Simulation summary

compound; space group; system; functional; remark; result
orthorhombic NbWIrCu intermetallic; Pmm2, #25; -; PET-OMat-S (machine-learned potential); without LO-TO splitting; highest Γ-point phonon frequency 235 1/cm
tetragonal V6MoFe intermetallic; P4/mmm, #123; +2.4% biaxial strain parallel to (001); r2SCAN; doubtful; elastic strain energy 16.33 meV atom⁻¹
Hf3MoC3N; Amm2; -; PBEsol+DMFT; -; "maximum dynamically screened moment of a d shell in the paramagnetic state 0.181 Bohr magnetons; highest instantaneous on-site magnetic moment of the d electrons 1.744 Bohr magnetons; quasiparticle mass enhancement 1.093"
monoclinic Bi6S4Se2Te3; Cm, #8; -; rev-vdW-DF2; -; formation enthalpy -0.37 eV/atom
tetragonal Ca7Bi3O2 (calcium bismuth oxide); I4/mmm, #139; +0.8% biaxial strain parallel to (001); PET-OMat-S (machine-learned potential); -; "elastic strain energy 0.790 meV atom⁻¹; average in-plane stress (tensile positive) 0.607 GPa"
Co7Cu; Imm2; -; PBEsol; -; "spin polarization near E_F -65.43 %; largest local spin magnetic moment μ_spin 1.653 Bohr magnetons"
tetragonal LiAgB2S4; I-4, #82; +3.38% [110]/[001] shear strain; PBEsol; -; electron effective mass m* 0.45 m_e
monoclinic Mg2Pd5Ag3Au2 intermetallic; Cm, #8; at 5 gigapascals; LAK; -; density of states within about 0.4 eV of the Fermi energy 0.310 states/eV per atom
tetragonal NbCo3Ge2 (niobium cobalt germanide); P4/mmm, #123; -; WC; -; net magnetic moment μ 0.18 Bohr magnetons per atom
rhombohedral Ga5Al3Sb8 (gallium aluminum antimonide); R3m, #160; -; PBEsol+D3; doubtful: it includes the strain energy of another functional's geometry; formation enthalpy -0.11 eV/atom
monoclinic Na2LaScTe4 (sodium lanthanum scandium telluride); P2/m, #10; -; PBEsol; without LO-TO splitting; highest Γ-point phonon frequency 209 1/cm
tetragonal V4CrRu intermetallic; P4/mmm, #123; in the V4WRu lattice; PBEsol; -; density of states within about 0.2 eV of the Fermi energy 0.668 states/eV per atom